V_O near the a-HfO₂/a-In₂O₃ interface, a-HfO₂ side, 2.0 Å from interface 1, local coordination 3 Hf + 1 In; HSE06 (remark: one site in one model; shallow levels aren't counted; a lower state of another sort isn't counted; a lower structure may be missing); stable charge across the gap of amorphous In2O3: 2 e